Relaxed structures from a DFT study of O on P's site at the In core of the 90° Shockley partial in InP (F-43m)

They can include metastable forms and reference structures, such as a clean host or a free molecule. Learned potentials proposed many of the starting structures, and made any amorphous part.

The defect in the dipole's cell (In288OP287, net moment 1 μB), relaxed in r2SCAN:
576
Lattice="20.4103 -20.5032 0.021 22.9027 20.5032 -0.0398 0 0 16.707" pbc="T T T"
P 11.416 -10.645 0.019
P 21.139 -7.258 0.003
P 28.304 -7.275 0.002
In 8.903 -6.386 0.021
In 23.551 -6.399 0.001
In 30.702 -6.438 0.024
P 30.785 -3.87 0.009
P 37.691 -3.927 -0.002
P 8.81 -3.84 0.004
P 23.708 -3.838 0
In 3.951 -2.978 0.01
In 18.971 -2.973 0
In 26.114 -2.963 -0.008
P 19.402 -0.441 -0.002
In 1.11 0.432 0.001
In 8.219 0.359 0.009
P 36.878 2.947 -0.008
P 22.087 2.997 -0.008
In 17.387 3.908 -0.002
In 24.501 3.868 -0.011
P 24.601 6.422 -0.005
P 31.888 6.371 0.039
P 17.443 6.45 0.007
In 19.833 7.287 -0.003
In 27.019 7.265 0.001
In 34.31 7.272 -0.008
P 12.646 9.782 -0.013
P 19.837 9.838 0.005
P 27.042 9.824 -0.005
In 15.038 10.622 0.033
In 22.231 10.698 -0.008
In 29.459 10.676 0.009
P 29.402 13.233 -0.011
P 22.173 13.255 -0.014
In 17.386 14.027 -0.004
In 24.576 14.108 -0.02
In 19.635 17.5 -0.032
P 3.535 -0.44 0.063
In 31.873 3.791 0.113
P 15.002 13.172 0.088
In 14.586 0.602 0.189
In 33.186 -3.087 0.287
P 33.935 -0.614 0.899
In 12.079 0.533 1.414
P 36.007 -0.624 1.741
P 12.748 -3.711 1.809
In 12.668 -6.282 2.018
In 15.289 -2.921 2.024
P 30.06 -0.499 2.008
In 25.405 0.446 1.995
In 40.847 0.46 2.038
P 11.427 2.982 2.002
In 6.768 3.872 2.024
In 13.778 3.922 2.048
In 9.069 7.264 2.033
P 22.839 20.064 2.045
P 17.621 -17.494 2.087
In 20.036 -16.641 2.093
P 19.911 -14.087 2.092
P 27.087 -14.08 2.064
In 15.023 -13.226 2.085
In 22.321 -13.24 2.091
P 22.285 -10.683 2.088
P 29.449 -10.695 2.079
P 15.017 -10.637 2.064
In 31.857 -9.909 2.09
In 10.21 -9.752 2.115
In 17.457 -9.806 2.089
In 24.687 -9.827 2.089
P 31.843 -7.369 2.094
P 24.723 -7.271 2.088
P 10.224 -7.169 2.095
P 17.506 -7.242 2.088
In 19.939 -6.397 2.089
In 27.123 -6.43 2.088
P 27.235 -3.87 2.079
P 5.217 -3.815 2.105
P 20.119 -3.839 2.107
In 36.514 -3.138 2.101
In 22.542 -2.966 2.087
In 29.629 -3.042 2.095
In 7.646 -2.921 2.142
P 15.925 -0.436 2.121
P 22.968 -0.426 2.066
In 4.797 0.427 2.123
In 18.298 0.429 2.107
P 4.396 2.972 2.068
P 18.515 2.987 2.085
P 25.719 2.994 2.065
In 35.547 3.736 2.079
In 28.171 3.828 2.074
In 20.907 3.857 2.084
P 35.509 6.335 2.067
P 21.006 6.414 2.087
P 28.246 6.395 2.083
P 13.836 6.459 2.084
In 30.678 7.245 2.132
In 16.239 7.256 2.095
In 23.405 7.282 2.085
P 16.239 9.803 2.117
P 23.431 9.842 2.083
P 30.703 9.825 2.096
In 18.628 10.662 2.095
In 25.84 10.7 2.083
P 18.578 13.215 2.095
P 25.797 13.261 2.074
In 20.962 14.09 2.077
In 28.211 14.129 2.083
P 20.831 16.647 2.058
In 23.218 17.517 2.051
In 34.222 -6.543 2.222
P 7.257 -0.382 2.24
P 33.039 2.891 2.251
P 34.168 -4.003 2.407
In 32.36 0.42 2.651
P 12.333 -0.432 3.834
In 11.646 -2.89 4.026
In 28.841 0.428 4.04
In 37.084 0.437 3.99
P 13.852 -7.164 4.142
P 26.459 -0.443 4.134
P 39.563 -0.428 4.055
In 1.139 0.438 4.148
P 14.926 2.967 4.121
P 36.849 2.981 4.148
P 7.882 3.087 4.141
In 10.278 3.907 4.103
In 39.286 3.86 4.125
P 10.261 6.453 4.119
P 24.434 16.654 4.142
In 19.634 17.534 4.134
P 21.229 -17.514 4.18
In 23.633 -16.663 4.182
P 16.267 -14.079 4.169
P 23.507 -14.109 4.178
In 25.907 -13.264 4.17
In 18.694 -13.235 4.176
P 11.418 -10.67 4.193
P 18.669 -10.675 4.173
P 25.855 -10.711 4.174
In 28.254 -9.889 4.174
In 21.087 -9.828 4.175
In 13.828 -9.748 4.165
P 21.135 -7.269 4.172
P 28.25 -7.344 4.177
In 30.66 -6.601 4.189
In 16.307 -6.351 4.177
In 23.544 -6.406 4.172
In 9.026 -6.24 4.191
P 30.647 -4.076 4.166
P 23.698 -3.85 4.174
P 37.701 -3.901 4.204
P 16.42 -3.789 4.177
P 9.07 -3.636 4.191
In 3.938 -2.988 4.185
In 18.895 -2.96 4.174
In 26.101 -2.99 4.165
P 3.545 -0.445 4.169
P 19.37 -0.431 4.239
In 14.725 0.395 4.194
In 21.802 0.437 4.179
P 29.364 2.949 4.185
P 22.092 2.989 4.168
In 17.313 3.829 4.163
In 24.509 3.858 4.156
P 17.407 6.388 4.181
P 24.617 6.421 4.166
P 31.881 6.357 4.244
In 19.801 7.25 4.173
In 34.31 7.248 4.163
In 12.653 7.276 4.172
In 27.035 7.283 4.167
P 12.639 9.817 4.176
P 19.823 9.806 4.178
P 27.076 9.852 4.165
In 15.046 10.609 4.212
In 22.217 10.679 4.172
In 29.497 10.736 4.175
P 22.165 13.238 4.164
P 29.503 13.316 4.158
In 17.387 14.045 4.189
In 24.566 14.098 4.16
In 31.854 3.778 4.333
P 15.022 13.15 4.264
In 8.372 0.571 4.382
In 32.931 -3.127 4.487
P 32.262 -0.636 5.126
In 10.862 0.559 5.655
P 30.184 -0.635 5.949
P 36.125 -0.496 6.136
In 40.816 0.448 6.144
In 29.592 -3.13 6.239
In 25.368 0.459 6.247
P 11.438 3.012 6.176
In 13.823 3.843 6.226
In 28.134 3.857 6.245
P 13.835 6.402 6.242
In 9.076 7.245 6.227
P 25.796 13.245 6.243
In 20.963 14.098 6.248
In 28.212 14.107 6.24
P 20.83 16.658 6.225
In 23.218 17.529 6.226
P 22.847 20.081 6.189
P 17.594 -17.5 6.26
In 20.018 -16.653 6.265
P 19.897 -14.095 6.268
P 27.085 -14.078 6.274
In 22.31 -13.251 6.267
In 15.07 -13.205 6.266
P 22.273 -10.692 6.266
P 29.453 -10.706 6.264
P 15.046 -10.638 6.253
In 31.852 -9.89 6.291
In 10.214 -9.761 6.281
In 17.476 -9.801 6.262
In 24.676 -9.838 6.258
P 24.706 -7.283 6.263
P 31.843 -7.347 6.301
P 10.226 -7.176 6.278
P 17.523 -7.242 6.254
In 27.109 -6.46 6.265
In 19.951 -6.399 6.26
In 12.664 -6.287 6.26
P 27.202 -3.905 6.262
P 5.205 -3.844 6.262
P 20.101 -3.843 6.255
P 12.728 -3.705 6.259
In 22.528 -2.977 6.258
In 36.504 -3.045 6.275
In 7.622 -2.925 6.266
In 15.241 -2.912 6.296
P 6.998 -0.44 6.314
P 22.963 -0.439 6.264
In 4.628 0.421 6.296
In 18.122 0.431 6.311
P 4.386 2.979 6.257
P 18.484 2.977 6.258
P 25.696 3.004 6.255
In 20.89 3.84 6.251
In 6.764 3.875 6.257
In 35.638 3.854 6.278
P 20.998 6.401 6.259
P 28.234 6.417 6.263
P 35.556 6.415 6.254
In 16.227 7.239 6.272
In 23.401 7.268 6.252
In 30.664 7.271 6.307
P 16.237 9.79 6.298
P 23.429 9.829 6.256
P 30.698 9.844 6.27
In 18.628 10.647 6.266
In 25.839 10.685 6.252
P 18.586 13.2 6.266
In 34.233 -6.534 6.368
P 15.658 -0.377 6.425
P 33.222 2.944 6.431
P 34.191 -3.988 6.485
In 33.847 0.468 6.822
P 10.591 -0.447 8.05
In 29.14 0.436 8.191
In 37.361 0.414 8.169
In 25.896 -13.211 8.346
P 25.873 -10.661 8.349
In 28.279 -9.834 8.345
P 13.888 -7.216 8.325
P 23.707 -3.842 8.342
In 26.112 -2.964 8.339
In 11.276 -2.916 8.304
P 19.371 -0.45 8.346
P 26.657 -0.435 8.258
P 39.746 -0.444 8.277
In 21.775 0.441 8.33
P 36.878 2.947 8.346
P 7.936 2.968 8.325
P 22.076 2.991 8.344
P 29.398 2.978 8.311
P 14.995 3.091 8.343
In 10.309 3.846 8.294
In 24.492 3.866 8.341
In 39.289 3.874 8.326
P 10.262 6.402 8.31
P 24.599 6.421 8.347
In 12.655 7.233 8.33
In 19.828 7.279 8.35
In 34.306 7.262 8.346
P 12.646 9.777 8.341
P 27.049 9.829 8.347
In 22.23 10.695 8.343
P 29.433 13.248 8.338
P 22.174 13.253 8.337
In 17.385 14.026 8.349
In 24.577 14.109 8.329
P 24.451 16.666 8.313
In 19.634 17.501 8.32
P 21.215 -17.516 8.355
In 23.616 -16.66 8.36
P 16.271 -14.066 8.368
P 23.509 -14.1 8.355
In 18.698 -13.226 8.36
P 11.413 -10.659 8.376
P 18.668 -10.665 8.359
In 13.838 -9.785 8.353
In 21.087 -9.82 8.355
P 21.133 -7.26 8.356
P 28.304 -7.278 8.354
In 8.945 -6.37 8.372
In 16.331 -6.383 8.352
In 23.546 -6.403 8.353
In 30.702 -6.439 8.376
P 30.786 -3.871 8.363
P 37.69 -3.927 8.351
P 8.853 -3.817 8.374
P 16.472 -3.831 8.351
In 3.963 -2.977 8.357
In 18.925 -2.982 8.353
P 3.531 -0.44 8.416
In 1.106 0.432 8.353
In 8.196 0.394 8.388
In 17.372 3.892 8.353
P 17.438 6.436 8.36
P 31.885 6.365 8.392
In 27.019 7.268 8.353
P 19.836 9.831 8.357
In 15.037 10.62 8.386
In 29.467 10.687 8.36
P 15.001 13.17 8.441
In 31.871 3.787 8.466
In 33.186 -3.088 8.641
In 14.556 0.576 8.574
P 33.935 -0.614 9.253
In 12.08 0.51 9.883
P 36.007 -0.624 10.095
In 25.404 0.446 10.341
P 17.621 -17.494 10.442
In 20.035 -16.64 10.446
P 19.91 -14.086 10.444
P 27.083 -14.069 10.42
In 22.32 -13.24 10.443
P 22.285 -10.683 10.44
P 29.449 -10.695 10.43
In 31.857 -9.909 10.442
In 24.687 -9.827 10.441
P 31.843 -7.368 10.447
P 24.722 -7.271 10.439
In 19.941 -6.398 10.447
In 27.123 -6.43 10.438
In 12.669 -6.289 10.38
P 27.235 -3.87 10.427
P 20.121 -3.84 10.437
P 12.738 -3.719 10.394
In 22.543 -2.967 10.425
In 29.629 -3.042 10.447
In 15.279 -2.93 10.436
P 30.061 -0.499 10.359
P 22.967 -0.426 10.407
In 40.845 0.46 10.391
P 4.391 2.975 10.423
P 11.432 2.974 10.395
P 18.513 2.983 10.439
P 25.719 2.994 10.414
In 35.547 3.735 10.434
In 28.17 3.828 10.425
In 6.758 3.887 10.386
In 13.781 3.919 10.412
In 20.905 3.855 10.438
P 35.508 6.334 10.423
P 21.005 6.413 10.44
P 28.246 6.395 10.435
P 13.837 6.456 10.438
In 9.069 7.264 10.382
In 16.239 7.255 10.448
In 23.404 7.282 10.438
P 23.43 9.841 10.435
P 30.702 9.824 10.449
In 18.628 10.66 10.446
In 25.84 10.7 10.433
P 18.578 13.214 10.447
P 25.798 13.261 10.422
In 20.962 14.089 10.428
In 28.212 14.129 10.424
P 20.83 16.646 10.408
In 23.217 17.516 10.398
P 22.837 20.064 10.397
In 15.023 -13.228 10.46
P 15.018 -10.639 10.469
In 10.208 -9.753 10.468
In 17.458 -9.808 10.45
P 10.223 -7.171 10.461
P 17.507 -7.243 10.459
P 5.218 -3.815 10.46
In 36.514 -3.138 10.455
In 7.646 -2.916 10.496
P 15.926 -0.445 10.491
In 4.783 0.429 10.482
In 18.297 0.426 10.468
In 30.678 7.244 10.485
P 16.239 9.802 10.469
In 34.222 -6.543 10.575
P 7.236 -0.381 10.602
P 33.039 2.89 10.604
P 34.168 -4.003 10.762
In 32.36 0.42 11.005
P 12.38 -0.546 12.302
In 37.084 0.437 12.345
P 39.563 -0.429 12.408
In 28.842 0.43 12.391
P 21.226 -17.514 12.533
In 23.63 -16.661 12.536
P 16.272 -14.083 12.535
P 23.507 -14.107 12.532
In 25.905 -13.26 12.527
In 18.698 -13.236 12.532
P 18.676 -10.677 12.529
P 25.855 -10.707 12.528
In 28.253 -9.883 12.523
In 21.092 -9.827 12.529
P 21.142 -7.269 12.527
P 28.25 -7.34 12.528
In 30.66 -6.599 12.541
In 23.549 -6.403 12.524
In 16.309 -6.335 12.546
In 8.989 -6.248 12.546
P 30.646 -4.073 12.519
P 16.486 -3.786 12.534
P 23.7 -3.847 12.517
In 3.924 -2.988 12.531
In 18.943 -2.952 12.525
In 26.103 -2.988 12.514
P 3.536 -0.445 12.527
P 26.46 -0.44 12.482
In 1.133 0.438 12.503
In 21.824 0.443 12.528
P 14.931 2.964 12.481
P 22.102 2.995 12.519
P 29.366 2.951 12.536
P 36.85 2.981 12.503
P 7.878 3.093 12.495
In 17.318 3.831 12.519
In 10.269 3.926 12.471
In 24.516 3.86 12.507
In 39.287 3.857 12.483
P 17.408 6.39 12.534
P 24.618 6.423 12.518
P 10.259 6.468 12.475
In 12.654 7.28 12.523
In 19.802 7.251 12.526
In 27.035 7.281 12.519
In 34.313 7.256 12.517
P 12.639 9.82 12.528
P 19.822 9.808 12.53
P 27.071 9.849 12.517
In 22.216 10.68 12.523
In 29.49 10.728 12.526
P 22.164 13.237 12.515
P 29.478 13.306 12.508
In 17.389 14.045 12.541
In 24.564 14.096 12.508
P 24.424 16.651 12.492
In 19.635 17.533 12.485
P 11.419 -10.657 12.55
In 13.813 -9.688 12.551
P 13.823 -7.076 12.553
P 37.702 -3.901 12.557
P 9.035 -3.651 12.572
P 19.4 -0.422 12.589
In 14.756 0.39 12.583
P 31.884 6.362 12.596
In 15.047 10.611 12.565
P 15.023 13.151 12.617
In 11.634 -3.012 12.664
In 8.379 0.576 12.722
In 31.857 3.782 12.685
In 32.93 -3.126 12.841
P 32.261 -0.635 13.481
In 10.868 0.575 13.99
P 30.183 -0.632 14.303
P 36.125 -0.496 14.49
In 40.817 0.444 14.499
P 11.44 3.023 14.53
P 22.847 20.08 14.546
P 17.597 -17.505 14.614
In 20.019 -16.654 14.62
P 19.902 -14.097 14.623
P 27.084 -14.08 14.63
In 15.067 -13.192 14.621
In 22.313 -13.25 14.622
P 22.277 -10.691 14.621
P 29.45 -10.693 14.616
P 15.048 -10.62 14.607
In 31.852 -9.887 14.643
In 10.205 -9.762 14.635
In 17.482 -9.798 14.616
In 24.678 -9.834 14.614
P 24.708 -7.279 14.617
P 10.176 -7.179 14.634
P 17.533 -7.241 14.609
In 27.111 -6.456 14.619
In 19.96 -6.395 14.615
In 12.529 -6.107 14.605
O 12.027 -3.993 14.582
P 5.167 -3.853 14.615
P 27.198 -3.901 14.615
P 20.132 -3.842 14.608
In 29.59 -3.128 14.592
In 22.552 -2.973 14.611
In 36.505 -3.045 14.629
In 7.572 -2.945 14.617
In 15.305 -2.866 14.643
P 6.997 -0.447 14.65
P 22.977 -0.435 14.618
In 4.631 0.423 14.648
In 25.379 0.462 14.601
P 4.383 2.98 14.611
P 18.513 3.011 14.612
P 25.701 3.007 14.608
In 6.763 3.871 14.614
In 13.827 3.854 14.579
In 20.914 3.859 14.604
In 28.138 3.858 14.598
In 35.64 3.858 14.632
P 13.836 6.41 14.594
P 21.007 6.416 14.613
P 28.235 6.417 14.616
P 35.557 6.42 14.607
In 16.229 7.244 14.625
In 9.069 7.262 14.577
In 23.409 7.275 14.605
P 23.428 9.833 14.609
P 30.691 9.842 14.623
In 18.63 10.649 14.619
In 25.837 10.683 14.606
P 18.587 13.201 14.619
P 25.784 13.242 14.596
In 20.964 14.098 14.602
In 28.195 14.099 14.593
P 20.828 16.658 14.578
In 23.216 17.529 14.58
P 31.843 -7.344 14.654
In 34.233 -6.533 14.721
In 18.188 0.47 14.665
In 30.664 7.27 14.66
P 16.238 9.794 14.651
P 34.191 -3.987 14.839
P 15.751 -0.337 14.789
P 33.223 2.948 14.785
In 33.846 0.471 15.175
P 10.612 -0.532 16.32
In 11.251 -3.052 16.405
In 29.142 0.437 16.547
In 37.36 0.414 16.523
P 13.855 -7.119 16.614
P 26.659 -0.434 16.617
P 39.745 -0.446 16.633
In 10.299 3.874 16.631
P 21.217 -17.517 16.71
In 23.618 -16.66 16.715
P 16.276 -14.07 16.711
P 23.511 -14.1 16.711
In 18.702 -13.227 16.713
In 25.898 -13.212 16.702
P 18.674 -10.666 16.71
P 25.874 -10.661 16.704
In 21.091 -9.819 16.709
In 28.279 -9.831 16.702
In 13.823 -9.716 16.672
In 16.33 -6.364 16.69
P 16.534 -3.824 16.695
In 21.799 0.448 16.689
P 7.946 2.945 16.67
P 29.4 2.98 16.666
P 15.012 3.116 16.692
In 39.29 3.871 16.677
P 10.257 6.423 16.657
In 12.656 7.238 16.683
P 24.442 16.664 16.67
